{"formula": "unsupported r-HfO₂(111) film (R3, 5 cation layers)", "case": "indexed on a 5.1 × 5.1 × 5.1 Å cell, in-plane lattice relaxed, with areas as cut, bare, faces named by its polarization as cut", "xc": "r2SCAN+rVV10", "remark": "not checked against measurements; the film left that phase as it relaxed, and what it became depends on the search; the k-mesh can miss a band edge", "ionisation energy (polarization's positive face) [eV]": 4.96, "ionisation energy (polarization's negative face) [eV]": 7.37, "electron affinity (polarization's positive face) [eV]": 2.13, "electron affinity (polarization's negative face) [eV]": 4.53, "calculated band gap (counting any surface states) [eV]": 2.8}
{"formula": "a free-standing (010) film of 3 cation layers cut from monoclinic (P21/c) Hf0.5Zr0.5O2", "case": "Hf and Zr in alternate planes, bare", "xc": "r2SCAN+rVV10", "remark": "not checked against measurements; it may have no barrier to the lower form; only metastable; the k-mesh can miss a band edge", "ionisation energy (face with the higher vacuum level) [eV]": 7.65, "ionisation energy (face with the lower vacuum level) [eV]": 7.29, "electron affinity (face with the higher vacuum level) [eV]": 3.59, "electron affinity (face with the lower vacuum level) [eV]": 3.23, "calculated band gap (counting any surface states) [eV]": 4.1}
{"formula": "a free-standing (011) film of 8 cation layers cut from polar orthorhombic (Pca21) ZrO2", "case": "polar axis c, with 1 × (O replaced by N on the positive face and O replaced by F on the negative face) per 38 Å² cell", "xc": "one-shot HSE06 on r2SCAN+rVV10 orbitals and geometries", "remark": "not checked against measurements; the k-mesh can miss a band edge", "ionisation energy (polarization's positive face) [eV]": 6.79, "ionisation energy (polarization's negative face) [eV]": 6.81, "electron affinity (polarization's positive face) [eV]": 1.79, "electron affinity (polarization's negative face) [eV]": 1.82, "calculated band gap (counting any surface states) [eV]": 5.0}